Calculated properties

At the DFT-r2SCAN level, Mg<sub>2</sub>HfB<sub>6</sub> in P6/mmm shows an electrical resistivity due to phonon scattering at room temperature in the direction of highest conductivity, calculated with r²SCAN of 7.66 μΩ·cm.
At the DFT-r2SCAN level, LiCaYPd2 in Pnma shows an electrical resistivity due to phonon scattering at room temperature in the direction of highest conductivity, calculated with r²SCAN of 32.74 μΩ·cm, a resistivity anisotropy ρ<sub>max</sub>/ρ<sub>min</sub> (r2SCAN) of 1.40, a ρ<sub>ph</sub>(77 K) from Ziman's formula with r2SCAN of 7.08 μΩ·cm, a r2SCAN relative temperature coefficient of the electron-phonon resistivity, d(ln ρ)/dT, at room temperature of 0.352 % per K, a τ<sub>Drude</sub> (300 K, r2SCAN) of 16.1 fs and an unscreened plasma frequency ω<sub>p</sub> from the r²SCAN functional of 2.90 eV.